Calculated properties

gas-phase OH⁺ formation via e⁻ + InO(OH) → InO + OH⁺ + 2e⁻ by ωB97M-V//ωB97X-D3(BJ) (remark: not checked against measurements) => thermochemical threshold energy at 0 K 15.84 eV
one Rh atom replacing one Al atom 4.7 Å under the Al-terminated (001) face of theta-phase CuAl2 by BEEF-vdW on rescaled rev-vdW-DF2 geometries (remark: the same calculation in rev-vdW-DF2 missed its lab check on pure metals) => substitution energy (Rh taken from solid Rh, Al returned to solid Al) -0.93 eV
pristine (-111) facet of m-HfO2, P atom (bonded to 3 H, and to Hf of the surface) of intact adsorbed PH3, coverage 0.76 per nm² by PBEsol ΔSCF on r2SCAN+rVV10 geometries (remark: its lab check passed, but had no case like this) => core-level P 2p3/2 binding energy (from the vacuum level of the adsorbate-free surface, calibrated to one measured line) 136.58 eV
amorphous indium gallium zinc oxide with an atomic ratio of In:Ga:Zn = 3:1:1, In atom (bonded to 5 O; 3.57 Å from the defect) at an O vacancy holding one H (charge -1; as H on metal; the missing O was bonded to 2 In and 1 Ga; nearest metals Ga at 1.9 Å, In at 2.2 Å, In at 2.5 Å, In at 3.5 Å and In at 3.7 Å) by r2SCAN (remark: not checked against measurements; a learned potential made the glass; it may ionize in a larger cell; metals trap two of the electrons, and in HSE06 such forms are almost never as stable as charge +1; without the cell's charged background, about 0.2 eV higher per unit of positive charge; with the core hole its sign may differ) => initial-state In 1s binding-energy shift (relative to its element's mean in the defect-free film) -0.12 eV, initial-state In 1s binding-energy shift (relative to the same atom without the defect) 0.06 eV
amorphous SiO2 surface with an OH density of 4.1 nm⁻², reaction Hhfac → hfac* + H* (by O-H scission, opening one of the surface's Si-O bonds; Hhfac = hexafluoroacetylacetone (enol)), 1.45 nm² cell, gas at 10 Pa by transition-state theory on optB88-vdW//r2SCAN+rVV10 (remark: r2SCAN+rVV10 missed its lab check on sticking probabilities; one patch of a glass that a learned potential made; the product can fall back, so it assumes a further step that takes 1 s; the slab has a lower form; with estimated vibrations) => log10 of the net rate per site in s⁻¹, ignoring competing reactions (150 °C) -11.9, log10 of the net rate per site in s⁻¹, ignoring competing reactions (250 °C) -12.8, log10 of the net rate per site in s⁻¹, ignoring competing reactions (350 °C) -13.4, log10 of the net rate per site in s⁻¹, ignoring competing reactions (450 °C) -13.8
a-InZnO (In:Zn = 2:1), O atom (of those within 4 Å) whose 1s level changes most at an O vacancy (charge +2) by r2SCAN ΔSCF (remark: not checked against measurements; a learned potential made the glass; without the cell's charged background, about 0.2 eV higher per unit of positive charge; some sites include a lasting rearrangement of the glass) => core-level O 1s binding-energy shift (relative to its element's mean in the defect-free film, mean over 8 sites) 0.39 eV, core-level O 1s binding-energy shift (relative to its element's mean in the defect-free film, lowest of 8 sites) 0.04 eV, core-level O 1s binding-energy shift (relative to its element's mean in the defect-free film, highest of 8 sites) 1.03 eV, core-level O 1s binding-energy shift (relative to its element's mean in the defect-free film, mean over the 3 sites where it's bonded to 3 In and 1 Zn) 0.31 eV, core-level O 1s binding-energy shift (relative to its element's mean in the defect-free film, mean over the 3 sites where it's bonded to 4 In) 0.61 eV
Pt(111) with H at the transition state for inward diffusion, 2.1 H atoms/nm², between its most stable site up to 2.15 Å deep and that 2.15 to 4.3 Å deep by rev-vdW-DF2 => height of H above the clean surface's top atoms -2.27 Å, distance from H to the nearest Pt 1.73 Å, Bader charge of H 0.01 e
Si-Si oxidation in the Si(SiH3)2(OH)-SiH3 silicon cluster model by H2O2(aq), no further explicit waters, etchant at 1 mol/L, one-step oxidation by ωB97M-V/C-PCM//B3LYP-D4 (remark: this method missed its lab check; the change with temperature is unreliable; a closed shell was kept, though an open one is lower; probably too high, as this functional overestimates saddles with a long O-O bond) => log10 of the Eyring rate per bond in s⁻¹ (80 °C, 1 mol/L of etchant) -10.6
rocksalt MgO with 12 Mg replaced by Be in a supercell of 16 formula units, lowest arrangement found, stress-free, space group I4132 by r2SCAN+rVV10 (remark: not checked against measurements; the rock-salt cell is probably only metastable; the structure is a saddle, not a minimum) => share of O in the valence band edge 0.99, share of O in the conduction band edge 0.48, share of Be in the conduction band edge 0.41, share of Mg in the conduction band edge 0.11
O2 on unpassivated, bare W(110), coverage 0.88 per nm², reacted: split into 2 × O (on W), 1 O-O bond opened by rev-vdW-DF2 (remark: the same calculation in r2SCAN+rVV10 missed its lab check; other products may be lower) => reactive adsorption energy from the gas (negative if exothermic) -8.59 eV
4H-silicon carbide, gold at the carbon position, on the 2b site with 4 Si neighbours at a mean 1.88 Å by HSE06 => distance from the Au atom to its nearest neighbour, Si (charge 0) 2.23 Å, displacement of the Au atom from the lattice site (charge 0) 0.13 Å, distance from the Au atom to its nearest neighbour, Si (charge -1) 2.22 Å, displacement of the Au atom from the lattice site (charge -1) 0.11 Å
amorphous In-Ga-Zn oxide (In:Ga:Zn = 1:3:2), O atom (bonded to 2 Ga and 1 Zn; 3.17 Å from the defect) at an O vacancy holding one H (charge +1; as H on metal; the missing O was bonded to 2 Ga and 1 Zn; nearest metals Ga at 1.9 Å, Zn at 1.9 Å, Ga at 2.4 Å, Ga at 3.7 Å and Zn at 3.9 Å) by r2SCAN (remark: not checked against measurements; a learned potential made the glass; without the cell's charged background, about 0.2 eV higher per unit of positive charge; with the core hole its sign may differ) => initial-state O 1s binding-energy shift (relative to its element's mean in the defect-free film) 0.74 eV, initial-state O 1s binding-energy shift (relative to the same atom without the defect) 0.67 eV
gallium nitride, rhodium at the gallium position, charge +2, no free-carrier scattering, 1e20 defects/cm³, averaged over directions by r2SCAN + T-matrix and Boltzmann transport (remark: this method missed its lab check on dopants that give free carriers; the defect's scattering is probably a little low) => lattice thermal conductivity at 300 K (with only the defect's force-constant change) 154 W/(m K)
the reaction Ta(NH2)(HI)I2* → Ta(NH2)I2* + HI* on N-terminated ε-TaN(10-11) by rev-vdW-DF2 (remark: this method missed its lab check; the saddle is mainly another motion than the bond's breaking; further bonds break past the saddle) => activation barrier from the adsorbed reactant 0.07 eV
gaseous C3H6, name: propene by binary-encounter-Bethe (BEB) theory on Hartree-Fock orbitals with an ωB97M-V threshold (remark: not checked against measurements) => total electron-impact ionization cross section at 70 eV 7.69 Å², total electron-impact ionization cross section at 100 eV 7.48 Å², total electron-impact ionization cross section at 200 eV 5.91 Å², total electron-impact ionization cross section at 500 eV 3.45 Å², total electron-impact ionization cross section at 1000 eV 2.08 Å²
GaAs(100)-(2×2), ending in As-S pairs, surface Ga atom (bonded to 3 As and S; 1.5 Å below the surface's top heavy atom; one of 8 alike) by PBEsol ΔSCF on r2SCAN+rVV10 geometries (remark: its lab check passed, but had no case like this) => core-level Ga 2p3/2 binding-energy shift (relative to the substrate's own line) 0.15 eV
thermal ALD of CoAl on Al/Co-terminated CoAl(110) from Co(acac)3, then Al(CH3CH(CH2)CH3)3, doses: 10 Pa for 2 s then 100 Pa for 10 s, with 5 s purges, acac: acetylacetonate by a mean-field microkinetic model on RPBE//rev-vdW-DF2 (worse than guessing on published processes) (remark: this model missed its lab check; the model has no sink for the precursor's carbon, so any that stays limits growth; no growth of CoAl; that may be false, as this functional puts deposition too far uphill) => net Al growth per cycle (400 °C) 0.00 atoms/nm², net Co growth per cycle (400 °C) 0.00 atoms/nm²
C54 titanium disilicide (Fddd, orthorhombic), with a the shortest axis and c the longest by r2SCAN (remark: not checked against measurements) => share of the Fermi surface area (open sheets) 41 %, share of the Fermi surface area (closed electron pockets) 35 %, share of the Fermi surface area (closed hole pockets) 23 %
a-InGaO (In:Ga = 2:1), O atom (of a hydroxyl; neighbours In at 2.20 Å (which has 5 O), In at 2.23 Å (6 O), In at 2.25 Å (6 O); H at 1.012 Å; 1.01 Å from the defect) at an O vacancy holding two H (charge +2; as one H on metal and a hydroxyl; the missing O was bonded to 4 In; nearest metals In at 2.1 Å, In at 2.2 Å, In at 2.3 Å, In at 2.6 Å and In at 3.6 Å) by r2SCAN (remark: such values missed their lab check; a learned potential made the glass; the sign means little, as η is near 1) => quadrupole coupling C_Q of ¹⁷O -3.33 MHz, field-gradient asymmetry η 0.95
amorphous In-Ga-Zn oxide (In:Ga:Zn = 4:2:3), In atom (with a share of the trapped electrons; neighbours O at 2.09, 2.11, 2.16 and 2.30 Å; nearest metal In at 2.80 Å; 2.07 Å from the defect) at an O vacancy holding one H (charge -1; as H on metal; the missing O was bonded to 2 In and 1 Zn; nearest metals In at 1.7 Å, In at 2.1 Å, Zn at 2.1 Å, In at 3.4 Å and In at 3.5 Å) by HSE06 on r2SCAN geometries (remark: such values missed their lab check, which had only other elements; a learned potential made the glass; metals trap two of the electrons, and in HSE06 such forms are almost never as stable as charge +1) => quadrupole coupling C_Q of ¹¹⁵In -212 MHz, field-gradient asymmetry η 0.54
dissociation of adsorbed CH3CH2OH into adsorbed CH3CHOH and H on Co(0001) by harmonic transition-state theory on r2SCAN+rVV10//rev-vdW-DF2 (remark: the same calculation in rev-vdW-DF2 missed its lab check on barriers) => log10 of the forward rate constant in s⁻¹ (200 °C) 4.0, log10 of the forward rate constant in s⁻¹ (300 °C) 5.4, log10 of the forward rate constant in s⁻¹ (400 °C) 6.4, log10 of the backward rate constant in s⁻¹ (300 °C, per site at unit coverages) 5.8, log10 of the reaction probability per collision from the gas (300 °C) -4.3
an adlayer of SiF on Si-terminated IrSi(011) (axes b < a < c), 1.57 nm² cell by RPBE//rev-vdW-DF2 (remark: not checked against measurements) => mean formation energy per adsorbate (10.2 per nm², against HF(g), SiH4(g) and H2(g)) -1.17 eV
gaseous Ti(SH), name: (sulfanyl)titanium by binary-encounter-Bethe (BEB) theory on Hartree-Fock orbitals with an ωB97M-V threshold (remark: not checked against measurements; its ionization threshold is unsure; Hartree-Fock's electronic state may differ from DFT's) => electron-impact ionization rate coefficient (Maxwellian electrons, kT = 2 eV) 1.4e-15 m³/s, electron-impact ionization rate coefficient (Maxwellian electrons, kT = 3 eV) 6.5e-15 m³/s, electron-impact ionization rate coefficient (Maxwellian electrons, kT = 5 eV) 2.7e-14 m³/s, electron-impact ionization rate coefficient (Maxwellian electrons, kT = 10 eV) 9.4e-14 m³/s
the reaction Rh(EtCp)(chd)(g) + 2 HCHO(g) → Rh(s) + C6H6(g) + 7/2 C2H2(g) + 2 CO(g) + 4 H2(g), chd: 1,3-cyclohexadiene by r2SCAN+rVV10//rev-vdW-DF2 (remark: this method missed its lab check, putting depositions too far uphill) => electronic reaction energy 9.98 eV, reaction free energy with each gas at 1 bar (200 °C) 3.66 eV, reaction free energy with each gas at 1 bar (300 °C) 2.57 eV, reaction free energy with each gas at 1 bar (400 °C) 1.48 eV
HCl/hydroxylated β-Ga2O3(010) (HCl coverage 0.7 nm⁻², initial terminal OH 5.8 nm⁻², initial bridging OH 5.8 nm⁻²), 1.37 nm² cell by r2SCAN+rVV10 (remark: from a provisional projection) => mean H-O ICOHP (added H bonded to 1 O) -9.22 eV, mean H-O bond order ICOBI (added H bonded to 1 O) 0.76
fluorinated (-111)-oriented slab of monoclinic HfO2 with 18.3 × 10¹⁴ fluorine atoms per cm², reaction Hf* + 4 F* + 3 HBr(g) → Hf vacancy + HfFBr3(g) + 3 HF(g) at a top Hf atom (originally bonded to already come out onto the surface, 6.3 Å from its site, and has 6 F), in a rebuilt form of the surface, 1.31 nm² cell by RPBE//r2SCAN+rVV10 (remark: r2SCAN+rVV10 missed its lab check on which materials etch; the surface has many rebuilt forms, and lower ones may exist; the surface is metastable, as it has a lower form) => overall reaction energy per atom removed 1.73 eV
aqueous conversion of [Zn(NH3)2(H2O)4]²⁺ (octahedral, singlet) to [Zn(NH3)2(H2O)2]²⁺ (tetrahedral, singlet), balanced by liquid water by r2SCAN-D4/SMD//B3LYP-D4 with no outer waters (remark: not checked against measurements) => standard Gibbs energy change at 25 °C 2.4 kJ/mol
MoOBr4_ads → MoOBr3_ads + Br_ads on silicon-terminated Mo3Si(110) by rev-vdW-DF2 => Mo-Br distance in the transition state (breaking bond) 3.43 Å, magnitude of the transition state's imaginary frequency (rigid slab) 42 cm-1, net Bader charge on the adsorbate in the transition state -2.09 e, zero-point correction to the forward barrier 0.00 eV
the aqueous equilibrium [In(H2O)6]³⁺ + C2H3O3⁻ ⇌ [In(C2H3O3)(H2O)4]²⁺ + 2 H2O, ligand, in any protonation state: glycolate by ωB97M-V/SMD//B3LYP-D4 with 12 explicit outer waters (remark: this method missed its lab check; the method's mean absolute error on like measurements is 1.8 log units) => log10 of the binding constant at 25 °C 4.1, standard Gibbs energy of reaction at 25 °C -23.4 kJ/mol
(001)Si/SiO2 structure at 1.5% equibiaxial compressive strain, O atom (bonded to 1 H at 0.96 Å and 1 Si at 1.61 Å with an angle of 120°; 5.4 Å into the amorphous SiO2 from the interface) in a stack by PBEsol ΔSCF on HSE06 geometries (remark: atoms' shifts narrowly missed their lab check; one small model of the interface) => core-level O 1s binding-energy shift (relative to the mean line inside the amorphous SiO2) -0.19 eV, initial-state part of the O 1s shift (relative to the mean line inside the amorphous SiO2) -0.51 eV, final-state (screening) part of the O 1s shift (relative to the mean line inside the amorphous SiO2) 0.32 eV
monoclinic (P21/c) Hf0.5Zr0.5O2 with Si on 6.25% of the cation sites, clamped to the polar phase's (111) plane at +3% biaxial strain, in its own lowest orientation, one quasi-random Hf15Zr15Si2O64 cell by r2SCAN+rVV10 => effective coordination number of O 3.1, mean bond length of O 2.089 Å
beta-silicon nitride, lanthanum at the silicon position, charge -1, La relaxed off the site, like an interstitial beside a vacancy, no free-carrier scattering, 1e20 defects/cm³ by r2SCAN + T-matrix and Boltzmann transport (remark: this method missed its lab check on dopants that give free carriers; this method makes the pure crystal's conductivity far too high) => mean phonon-defect scattering rate from the mass change alone (2 THz) 2.8 ns⁻¹, mean phonon-defect scattering rate from the mass change alone (3 THz) 30 ns⁻¹, mean phonon-defect scattering rate from the mass change alone (4 THz) 130 ns⁻¹, mean phonon-defect scattering rate from the mass change alone (6 THz) 180 ns⁻¹, mean phonon-defect scattering rate from the mass change alone (8 THz) 88 ns⁻¹, mean phonon-defect scattering rate from the mass change alone (12 THz) 68 ns⁻¹